| Crystal | Symmetry | System | Theory | Remark | Result |
|---|---|---|---|---|---|
| V₁₁Cu | #71 | - | PET-OMat-S (machine-learned potential) | without LO-TO splitting | maximum zone-center phonon frequency (no LO-TO splitting) 273 1/cm |
| In₂O | #227 | - | PET-OMAD-S (machine-learned potential) | - | atomic volume 52.8 Å³/atom |
| C₄H₉N | #14 | - | rev-vdW-DF2 | - | average electron effective mass 2.29 m_e |
| TaCoNiPt | #216 | - | r2SCAN meta-GGA | - | ΔH_f -0.22 eV per atom |
| Hf2FeCo6 | C2/m | +1% biaxial strain in the (010) plane | r2SCAN meta-GGA | - | total magnetic moment per atom 1.17 μB per atom |
| Y₆As₅S | #12 | - | SevenNet-0 (machine-learned potential) | - | bulk modulus K 77 GPa |
| Ti6NiAl | Pm-3 | -0.5% biaxial strain in the (001) plane | r2SCAN+rVV10 | - | calculated band-gap energy 0.00 eV |
| Ni₂Pd₅ | #12 | - | r2SCAN meta-GGA | - | atomic volume 13.9 Å³/atom |